Simulation summary

bare Cu(111) surface, reaction Mo(PhEt)2 → MoC8H10* + C8H10* (Mo(PhEt)2 = bis(ethylbenzene)molybdenum), A = 1.48 nm², P = 10 Pa
functional: transition-state theory on r2SCAN+rVV10
remark: this method missed its lab check on sticking probabilities; a structure isn't fully relaxed; the path was followed in a higher electronic state; the saddle may be that of another motion; with estimated vibrations
log10 k_r (reverse reaction, k_r in s⁻¹) at 250 °C: -1.8

bare W(110) surface, reaction C8H18O3P* → C8H18O2P* + O* at a full inhibitor layer of octylphosphonic acid (bound by OctPO3H2 → PC8H18O3* + ½ H2; 5.4 per nm²), 1.48 nm² surface unit cell
functional: transition-state theory on r2SCAN+rVV10
remark: this method missed its lab check on layers' densities and losses; an unconfirmed saddle; the products may lie far above their lowest places; the saddle covers only part of the step; with estimated vibrations
log10 k_r (reverse reaction, k_r in s⁻¹) at 250 °C: 1.4

hydroxylated hexagonal La2O3(0001), with 10.0 OH per nm², reaction MoCl5 → MoCl4* + Cl*, 1.20 nm² cell, gas at 10 Pa
functional: transition-state theory on HSE06-D3(BJ)//r2SCAN+rVV10
remark: r2SCAN+rVV10 missed its lab check on sticking probabilities; a higher saddle may lie on the way; a lower path may exist; other bonds change too; the slab has a lower form; the surface has many forms, and lower ones may exist
log10 k_r (reverse reaction, k_r in s⁻¹) at 250 °C: 9.4

bare TiN(100), reaction SiH3(NSi2H6) → SiH2(NSi2H6)* + H* at a full inhibitor layer of aniline (bound by aniline → C6H6N* + ½ H2; 4.5 per nm²), 1.78 nm² cell, gas at 10 Pa
functional: transition-state theory on r2SCAN+rVV10
remark: not checked against measurements; with estimated vibrations
log10 k_r (reverse reaction, k_r in s⁻¹) at 250 °C: 13.0
log10 γ (γ = reaction probability per collision) at 250 °C: -20.4

wz-CoO(0001) with 5.7 bridging OH nm⁻², as a model of the native oxide on cobalt, reaction [C2H5O]* + Hf(NMe2)4 → NMe2* + [C2H5O]Hf(NMe2)3 (Hf(NMe2)4 = tetrakis(dimethylamido)hafnium) at a full inhibitor layer of ethanol (bound by EtOH + OH* → C2H5O* + H2O; 5.7 per nm²), less one molecule per cell,, A = 1.40 nm², P = 10 Pa
functional: transition-state theory on rev-vdW-DF2//r2SCAN+rVV10
remark: not checked against measurements; from a constrained structure, not a true saddle; in the adsorbed product the ligand only bridges to the surface; other bonds change too; this method nearly closes the oxide's gap; with estimated vibrations
log10 k_r (reverse reaction, k_r in s⁻¹) at 250 °C: 6.8

bare Pt(111) surface, reaction Ru(chd)(CO)3 → Ru(chd)(CO)2* + CO* (Ru(chd)(CO)3 = tricarbonyl(1,3-cyclohexadiene)ruthenium), A = 1.07 nm², P = 10 Pa
functional: transition-state theory on rev-vdW-DF2//r2SCAN+rVV10
remark: this method missed its lab check on sticking probabilities; a higher saddle may lie on the way; an unconfirmed saddle; from a constrained structure, not a true saddle; its electronic state is in doubt
log10 k_r (reverse reaction, k_r in s⁻¹) at 250 °C: 1.2

bare Co(0001) surface, reaction MoCl5 → MoCl4* + Cl* at a full inhibitor layer of butanal (bound by butanal → C4H7O* + ½ H2; 6.1 per nm²), A = 1.47 nm², P = 10 Pa
functional: transition-state theory on r2SCAN+rVV10
remark: not checked against measurements; a product has no bond to the surface, and might desorb; an unconfirmed saddle; the inhibitors move aside, over an unknown barrier; with estimated vibrations
log10 k_r (reverse reaction, k_r in s⁻¹) at 400 °C: 0.0

non-crystalline HfO₂ with 6.7 surface OH groups per square nanometer, reaction O-H* + Hf(OiPr)4 → O-Hf(OiPr)3* + iPrOH (Hf(OiPr)4 = tetraisopropoxohafnium) at a full inhibitor layer of (dimethylamino)trimethylsilane (bound by SiMe3(NMe2) + H* → SiC3H9* + C2H7N; 2.5 per nm²), A = 1.19 nm², P = 10 Pa
functional: transition-state theory on HSE06-D3(BJ)//r2SCAN+rVV10
remark: not checked against measurements; a surface atom is drawn up, over an unknown barrier; from a constrained structure, not a true saddle; one patch of a glass that a learned potential made; the top may be a constrained point on the way into the layer; with estimated vibrations
log10 k_r (reverse reaction, k_r in s⁻¹) at 250 °C: 10.4
log10 γ (γ = reaction probability per collision) at 250 °C: -10.4

bare Mo(110) surface, reaction MoF6 → MoF5* + F* at a full inhibitor layer of butanal (bound by butanal → C4H7O* + ½ H2; 5.9 per nm²), A = 1.54 nm², P = 10 Pa
functional: transition-state theory on optB88-vdW//r2SCAN+rVV10
remark: not checked against measurements; each molecule is taken to wait as the bound ion; from a constrained structure, not a true saddle; the inhibitors move aside, over an unknown barrier; the top may be a constrained point on the way into the layer; with estimated vibrations
log10 k_r (reverse reaction, k_r in s⁻¹) at 400 °C: 5.3

bare TaN(100) (cubic, distorted), reaction Hf(NMe2)4 → C8H23HfN4* + H* (by C-H scission, on the surface's metal atoms; Hf(NMe2)4 = tetrakis(dimethylamido)hafnium) at a full inhibitor layer of aniline (bound by aniline → C6H6N* + ½ H2; 3.9 per nm²), A = 1.54 nm², P = 10 Pa
functional: transition-state theory on r2SCAN+rVV10
remark: not checked against measurements; a product has no bond to the surface, and might desorb; from a constrained structure, not a true saddle; its electronic state is in doubt; the ideal slab's distortion is peculiar to this cell; with estimated vibrations
log10 k_r (reverse reaction, k_r in s⁻¹) at 250 °C: -6.3

amorphous MoO3 with 4.1 OH per nm² (a model of molybdenum's native oxide), carrying the product of O-H* + Mo(NMe2)4 → O-Mo(NMe2)3* + HNMe2, reaction Mo(NMe2)3* + H2 → MoH(NMe2)2* + HNMe2, A = 1.46 nm², P = 10 Pa
functional: transition-state theory on r2SCAN+rVV10
remark: not checked against measurements; a spin crossing wasn't calculated; its electronic state is in doubt; one patch of a glass that a learned potential made; the precursor's own reaction is doubtful
log10 k_r (reverse reaction, k_r in s⁻¹) at 250 °C: 4.7
log10 γ (γ = reaction probability per collision) at 250 °C: -12.7

H/Si(100)-(2×1) at one H per dimer atom, reaction Si-H* + Ru(tmm)(CO)3 → Si-Ru(CO)3(tmm·H)* (Ru(tmm)(CO)3 = tricarbonyl(trimethylenemethane)ruthenium), A = 1.18 nm², P = 10 Pa
functional: transition-state theory on r2SCAN+rVV10
remark: this method missed its lab check on sticking probabilities; from a constrained structure, not a true saddle; with estimated vibrations
log10 k_r (reverse reaction, k_r in s⁻¹) at 250 °C: -10.0
log10 γ (γ = reaction probability per collision) at 250 °C: -15.0

amorphous Al2O3 with 7.2 OH per nm², reaction WF6 → WF5* + F* at a full inhibitor layer of bis(dimethylamino)dimethylsilane (bound by SiMe2(NMe2)2 + H* → SiC4H12N* + C2H7N; 1.8 per nm²), 1.11 nm² cell, gas at 10 Pa
functional: transition-state theory on optB88-vdW//r2SCAN+rVV10
remark: not checked against measurements; a product has no bond to the surface, and might desorb; a surface atom is drawn up, over an unknown barrier; from a constrained structure, not a true saddle; one patch of a glass that a learned potential made; other bonds change too; the slab has a lower form; the top may be a constrained point on the way into the layer; with estimated vibrations
log10 k_r (reverse reaction, k_r in s⁻¹) at 400 °C: -2.7

bare TiSi₂ (C54) (001), reaction Hf(NMe2)4 → C8H23HfN4* + H* (by C-H scission; Hf(NMe2)4 = tetrakis(dimethylamido)hafnium) at a full inhibitor layer of 3-hexyne (bound by hexyne → C6H9* + H*; 2.6 per nm²), A = 1.57 nm², P = 10 Pa
functional: transition-state theory on rev-vdW-DF2//r2SCAN+rVV10
remark: not checked against measurements; a product has no bond to the surface, and might desorb; the slab has a lower form; with estimated vibrations
log10 k_r (reverse reaction, k_r in s⁻¹) at 250 °C: 10.9

a-WO₃ with 4.1 OH/nm² (W native oxide model), reaction O-H* + MoO2Cl2 → O-MoO2Cl* + HCl at a full inhibitor layer of trimethoxy(propyl)silane (bound by Si(nPr)(OMe)3 + H* → SiC5H13O2* + CH4O; 2.0 per nm²), A = 1.46 nm², P = 10 Pa
functional: transition-state theory on ωB97M-V//r2SCAN+rVV10
remark: not checked against measurements; a product has no bond to the surface, and might desorb; a surface atom is drawn up, over an unknown barrier; from a constrained structure, not a true saddle; one patch of a glass that a learned potential made; with estimated vibrations
log10 k_r (reverse reaction, k_r in s⁻¹) at 400 °C: 10.2

amorphous TiO₂ at an OH density of 4.1 nm⁻², with the O-Ru(C₅H₅)(CO)₂* product of RuCpEt(CO)2 + O-H* → O-Ru(C₅H₅)(CO)₂* + C₂H₆, reaction Ru(C5H5)(CO)2* + H2 → RuH(C5H5)(CO)2* + H* (with that H on an atom that held the fragment), A = 1.46 nm², P = 10 Pa
functional: transition-state theory on HSE06-D3(BJ)//r2SCAN+rVV10
remark: not checked against measurements; a product has no bond to the surface, and might desorb; one patch of a glass that a learned potential made; other bonds change too
log10 k_r (reverse reaction, k_r in s⁻¹) at 250 °C: -4.6